Simulation summary

HfIrSn, (110) film, around 9 Å in thickness by r2SCAN => electron work function 4.1 eV
PdNi2Sn4 in #12, (0 0 1)-oriented surface, t_film = 10.1 Å by r²SCAN+SOC => electron work function 4.4 eV
Ag8Cu in #148, (0001)-oriented surface, t_film = 13.8 Å by HSE06 => electron work function 4.3 eV
MnNi3Ga in C2/c, (010) surface, 12.9 Å film by r2SCAN => electron work function 4.2 eV
InSn in #141, (1 1 0)-oriented surface, t_film = 6.9 Å by HSE06 => electron work function 4.1 eV
Ru6Pt in R-3m, (11-20) surface, 5.4 Å film by optB88-vdW => electron work function 5.1 eV
TiS5 in #63, sheet, 1L nanosheet by r2SCAN (remark: doubtful) => electron work function 5.2 eV
Ti4GaAlN2 in #187, (11-20)-oriented surface, t_film = 5.9 Å by LDA => electron work function 3.0 eV
SrZn2 in #191, (10-11)-oriented surface, t_film = 14.2 Å by HSE06 => electron work function 2.6 eV
Hf2VSe3Te3 in Cm, sheet, 1 layer by r²SCAN+D3(BJ) (remark: doubtful) => electron work function 5.5 eV
V2Pd3 in #63, (0 0 1)-oriented surface, t_film = 6.5 Å by r2SCAN => electron work function 4.5 eV
ScRhCoSi2 in #119, (1 0 0)-oriented surface, t_film = 7.7 Å by r2SCAN => electron work function 4.5 eV
LaAlSi2 in #164, (11-20)-oriented surface, t_film = 8.3 Å by HSE06 => electron work function 3.4 eV
Au2Cu in I4/mmm, (001) surface, 11.4 Å film by r2SCAN (remark: doubtful) => electron work function 5.0 eV
Mg3PdIn, (001) film, ~9 Å thick, indexed on the ordered crystal's axes, outermost In replaced by Sn by HSE06 (remark: doubtful) => electron work function 4.2 eV
TaCoCuAl in F-43m, (110) surface, 6.3 Å film by r2SCAN => electron work function 4.6 eV
SrAg2AlSe4 in #23, (0 0 1)-oriented surface, t_film = 7.8 Å by PBEsol => electron work function 5.8 eV
Sc6Te2Se in #12, (0 1 0)-oriented surface, t_film = 7.6 Å by SCAN+rVV10 => electron work function 3.2 eV
V7Cr in #139, (1 0 0)-oriented surface, t_film = 8.3 Å by HSE06 => electron work function 4.9 eV
VFeGa in #107, (1 1 0)-oriented surface, t_film = 18.1 Å by r2SCAN => electron work function 4.7 eV
Ag2Cu2In in R-3m, (10-11) surface, 7.5 Å film by PBEsol => electron work function 4.2 eV
NiPtBi2 in #164, (11-20)-oriented surface, t_film = 10.7 Å by vdW-DF-C09 => electron work function 4.2 eV
NbW6Mo5 in Immm, (001) surface, 6.7 Å film by LDA => electron work function 4.8 eV
Ni6In2C in Fm-3m, (111) surface, 17.3 Å film by LDA => electron work function 5.1 eV